Simulation summary

Task: estimate the r²SCAN result for the N_O defect in a-Ga-Zn-O (Ga/Zn = 1/1) (charge +1, as N bonded to an O, with O bonded to Ga at 1.86 Å, Zn at 2.29 Å, and N bonded to Zn at 1.88 Å, Ga at 1.88 Å, Zn at 2.12 Å) (remark: a learned potential made the glass; the holes would rather be in the valence band).
Answer: O–N bond length 1.502 Å, highest harmonic frequency from a partial Hessian of the defect atoms only 830 cm-1, atoms-in-molecules (AIM) charge on that oxygen atom -0.88 e and atoms-in-molecules (AIM) charge on that nitrogen atom -0.91 e

Q: What does binary-encounter-Bethe (BEB) theory on G0W0 levels//ωB97X-D3(BJ) give for gaseous SnHCl3 (name: trichlorohydridotin) (remark: this method missed its lab check)?
A: The σ_max (total electron-impact ionization) is 14.0 Å².

Q: What does PBE0-D3(BJ)/SMD//B3LYP-D4 with no outer waters and a literature proton hydration energy give for the aqueous acid–base equilibrium [WO2(C2H3O2)(OH)(H2O)2] ⇌ H⁺ + [WO2(C2H3O2)(OH)2(H2O)]⁻ (ligand, in any protonation state: acetate) (remark: the same calculation in ωB97M-V/SMD missed its lab check; the method's mean absolute error on like measurements is 4.1 log units)?
A: The pKa value at 25 °C is 1.7.

Task: estimate the PBEsol ΔSCF on r²SCAN+rVV10 geometries result for an O atom (in C5CrO5; bonded to C) of the adsorbed product of the step Cr(CO)6 → Cr(CO)5* + CO on α-cristobalite SiO2(101) surface with 4.9 single silanol groups per nm² (at a coverage of 0.61/nm²) (remark: its lab check passed, but had no case like this; the product may have lower forms).
Answer: binding energy E_b of the oxygen 1s level with respect to the vacuum level of the surface without adsorbates (calibrated to one measured line) 538.24 eV and E_B(O 1s) − E_B(substrate O 1s) 0.29 eV

Task: estimate the r²SCAN+rVV10 result for polar orthorhombic (Pca21) Hf0.5Zr0.5O2 with Ce on 12.5% of the cation sites (epitaxial constraint: polar phase (001), biaxial strain +2%, orientation of lowest energy for this phase, 1 SQS, Hf14Zr14Ce4O64) (remark: not checked against measurements).
Answer: energy above the polar Pca2_1 film -12.7 meV per formula unit

Task: estimate the r²SCAN result for a Zn atom (bonded to 4 O; 3.04 Å from the defect) at interstitial H (charge -1; as a hydroxyl; nearest metals Ga at 2.4 Å, Zn at 2.4 Å, Zn at 2.8 Å, Zn at 3.0 Å and Zn at 3.1 Å) in amorphous Ga-Zn oxide (Ga:Zn = 1:5) (remark: not checked against measurements; a learned potential made the glass; metals trap two of the electrons, and in HSE06 such forms are almost never as stable as charge +1; includes a lasting rearrangement of the glass; without the cell's charged background, about 0.2 eV higher per unit of positive charge; with the core hole its sign may differ).
Answer: ΔE_B(Zn 1s, initial state) with respect to the pristine-film Zn average -0.07 eV and initial-state Zn 1s core-level shift (CLS) from the same atom's binding energy in the pristine structure -0.39 eV

Task: estimate the harmonic transition-state theory on rev-vdW-DF2 result for Si2H6* → SiH3SiH2* + H* on I-precovered, Si-terminated tetragonal MoSi2(112) (5.6 I/nm²) (cell cross-section 1.24 nm^2) (remark: this method missed its lab check on clean surfaces' barriers; the surface itself rearranges; the layer rearranges into a higher form than its reference, and a lower one may exist; the barrier may be far too high, as the path may not begin at the reactant's lowest pose; the search may have missed a lower arrangement of the layer).
Answer: log10 of the reverse rate coefficient in s⁻¹ per surface site at 300 °C, for unit coverages of the reacting species 5.6

Task: estimate the rev-vdW-DF2 result for TaF5 adsorbed on TiN(111), with a full layer of NH in the places of the next N (coverage 1.08 per nm², intact) (remark: not checked against measurements; an idealized termination; counts from the monomer, though the vapour can be largely dimers).
Answer: adsorbate binding energy E_b (more negative = stronger binding) -1.09 eV